DFT results

Within DFT-r2SCAN, Mg3In2Sn3 in C2 is found to have a bandwidth of hyperbolic dispersion of 0.00 eV and a mean imaginary dielectric constant ε₂ due to interband transitions at wavelengths of 800 to 2500 nm of 91.

tetragonal Cr1 Hf1 O6 V1 in P42nm was studied in r2SCAN+U, where its cell volume per atom equals 11 Å3/atom.

monoclinic indium(III) telluride in C2/m was studied in r2SCAN+rVV10, where its DOS(EF) equals 0.14 per eV per atom.

Within r2SCAN+U+rVV10, Cr3TeI7 in P3m1 is found to have an electron occupation of the 3d subshell per chromium atom of 4.7, a mean energy of the filled chromium 3d states measured from the valence band edge of -2.46 eV, an electron occupation of the 5s subshell per tellurium atom of 1.9, a mean energy of the filled tellurium 5s states measured from the valence band edge of -10.47 eV, an electron occupation of the 5p subshell per tellurium atom of 4.3 and a mean energy of the filled tellurium 5p states measured from the valence band edge of -1.94 eV.